{"compound": "Ge2SSe", "space_group": "P21/m", "system": "sheet, 2 layers", "method": "LDA", "conduction band minimum below the vacuum level [eV]": 3.74}
{"compound": "(001)-oriented MgC2 surface", "space_group": "I4/mmm", "system": "slab thickness = 11.2 Å", "method": "HSE06@PBE", "conduction band minimum below the vacuum level [eV]": 4.11}
{"compound": "(11-20)-oriented Ag2ClBr surface", "space_group": "R-3m", "system": "slab thickness = 7.9 Å", "method": "GGA-PBE", "conduction band minimum below the vacuum level [eV]": 4.56}
{"compound": "GeSn2S3Se3", "space_group": "Cm", "system": "2D sheet, number of layers: 1", "method": "PBE0@PBE", "remark": "doubtful", "conduction band minimum below the vacuum level [eV]": 4.77}
{"compound": "Hg2SeTe", "space_group": "P3m1", "system": "(11-20) surface, 8.9 Å film", "method": "PBE+D3(BJ)", "conduction band minimum below the vacuum level [eV]": 4.18}
{"compound": "(010)-oriented In2GaP3 surface", "space_group": "Imm2", "system": "slab thickness = 18.2 Å", "method": "r²SCAN", "conduction band minimum below the vacuum level [eV]": 3.86}
{"compound": "SnGeS2", "space_group": "P21/m", "system": "sheet, 1 layer", "method": "HSE06@PBE", "conduction band minimum below the vacuum level [eV]": 3.61}
{"compound": "HfZrO4", "space_group": "Pmmn", "system": "(010) surface, 3.6 Å film", "method": "GGA-PBE", "conduction band minimum below the vacuum level [eV]": 2.51}
{"compound": "Sb2S2BrI", "space_group": "Pmn21", "system": "2D sheet, number of layers: 2", "method": "PBEsol+D3", "conduction band minimum below the vacuum level [eV]": 4.11}
{"compound": "(010)-oriented GaAl4AsSb4 surface", "space_group": "P1", "system": "slab thickness = 6.5 Å", "method": "HSE06@PBE", "conduction band minimum below the vacuum level [eV]": 4.62}
{"compound": "(100)-oriented tetragonal YOF surface", "system": "slab thickness = 9.5 Å", "method": "GGA-PBEsol", "conduction band minimum below the vacuum level [eV]": 1.22}
{"compound": "Mo4Se7S", "space_group": "R3m", "system": "sheet, 1 layer", "method": "PBE+D3(BJ)", "remark": "doubtful", "conduction band minimum below the vacuum level [eV]": 3.74}
{"compound": "(0001)-oriented corundum-type In2O3 surface", "system": "slab thickness = 7.3 Å", "method": "GGA-PBEsol", "conduction band minimum below the vacuum level [eV]": 5.17, "observed": "In2O3 (Ia-3): electron affinity = 4.3 eV"}
{"compound": "(11-20)-oriented CSi3 surface", "space_group": "P3m1", "system": "slab thickness = 3.4 Å", "method": "PW91", "conduction band minimum below the vacuum level [eV]": 4.51}
{"compound": "(11-20)-oriented In2AsSb surface", "space_group": "R3m", "system": "slab thickness = 11.2 Å", "method": "HSE06+D3(BJ)-ATM", "conduction band minimum below the vacuum level [eV]": 3.87}
{"compound": "(11-20)-oriented Sr2Cl2BrI surface", "space_group": "R3m", "system": "slab thickness = 4.8 Å", "method": "HSE06@PBE", "conduction band minimum below the vacuum level [eV]": 1.99}
{"compound": "(010)-oriented GeSiN2O surface", "space_group": "Cc", "system": "slab thickness = 11.3 Å", "method": "PBE0@PBE", "conduction band minimum below the vacuum level [eV]": 3.25}
{"compound": "(11-20)-oriented Si3GeSn2 surface", "space_group": "P3m1", "system": "4.2 Å layer with hydrogen surface passivation", "method": "GGA-PBE", "conduction band minimum below the vacuum level [eV]": 3.11}
{"compound": "NaBiAsBr", "space_group": "R3m", "system": "2D sheet, number of layers: 1", "method": "PBE+D3(BJ)", "remark": "doubtful", "conduction band minimum below the vacuum level [eV]": 3.71}
{"compound": "(11-20)-oriented KO3Br surface", "space_group": "R3m", "system": "slab thickness = 6.0 Å", "method": "GGA-PBE", "conduction band minimum below the vacuum level [eV]": 2.11}
{"compound": "(100)-oriented Mg2SnSiN4 surface", "space_group": "I-4", "system": "slab thickness = 11.8 Å", "method": "GGA-PBEsol", "conduction band minimum below the vacuum level [eV]": 5.08}
{"compound": "(100)-oriented CaCdF4 surface", "space_group": "C2/m", "system": "slab thickness = 12.5 Å", "method": "PBEsol+D3", "conduction band minimum below the vacuum level [eV]": 3.45}
{"compound": "(110)-oriented vacancy-ordered double perovskite Cs2PtBr6 surface", "space_group": "Fm-3m", "system": "slab thickness = 3.8 Å", "method": "r²SCAN", "conduction band minimum below the vacuum level [eV]": 4.43}
{"compound": "(010)-oriented InScN2 surface", "space_group": "Cm", "system": "slab thickness = 8.9 Å", "method": "rev-vdW-DF2", "conduction band minimum below the vacuum level [eV]": 3.50}